SrScSi₄N₇ (space group #186) (calculated at 300 K) was studied in DFT-r2SCAN, where its frequency below which heat is carried in 100 nm grains (50%) equals 174 cm-1 and its frequency below which heat is carried in 100 nm grains (90%) equals 416 cm-1.
Within DFT-r2SCAN, niobium(IV) pyrophosphate (space group #4) (calculated at 300 K) is found to have a frequency below which heat is carried in 100 nm grains (50%) of 68 cm-1 and a frequency below which heat is carried in 100 nm grains (90%) of 231 cm-1.
RbTaCl₆ (space group #15) (calculated at 300 K) was studied in r2SCAN+rVV10, where its frequency below which heat is carried in 100 nm grains (50%) equals 32 cm-1 and its frequency below which heat is carried in 100 nm grains (90%) equals 163 cm-1.
Within DFT-r2SCAN, α-boric oxide (space group #152) (calculated at 600 K) is found to have a frequency below which heat is carried in 100 nm grains (50%) of 169 cm-1 and a frequency below which heat is carried in 100 nm grains (90%) of 794 cm-1.